r2SCAN gives Pd2Au3In2 (space group C2/m) (remark: metallic, and in good metals electrons carry most of the heat) a bulk over shear modulus of 4.60, a longitudinal sound speed of 3.47 km/s, a transverse sound speed of 1.42 km/s, a mean sound speed of 1.61 km/s, a Debye temperature of 184 K and a minimum lattice thermal conductivity of 0.52 W/(m K).

r2SCAN gives Sr6CaHf(BO3)6 (space group R-3) a bulk over shear modulus of 1.62, a longitudinal sound speed of 5.32 km/s, a transverse sound speed of 3.10 km/s, a mean sound speed of 3.43 km/s, a Debye temperature of 438 K and a minimum lattice thermal conductivity of 1.2 W/(m K).

r2SCAN+rVV10 predicts that La4GeBiTe2 (space group P2/m) (remark: metallic, and in good metals electrons carry most of the heat) has a bulk over shear modulus of 1.77, a longitudinal sound speed of 3.88 km/s, a transverse sound speed of 2.21 km/s, a mean sound speed of 2.45 km/s, a Debye temperature of 226 K and a minimum lattice thermal conductivity of 0.44 W/(m K).

r2SCAN gives SrPF (space group Cmcm) (remark: metallic, and in good metals electrons carry most of the heat) a bulk over shear modulus of 1.75, a longitudinal sound speed of 5.18 km/s, a transverse sound speed of 2.95 km/s, a mean sound speed of 3.28 km/s, a Debye temperature of 364 K and a minimum lattice thermal conductivity of 0.86 W/(m K).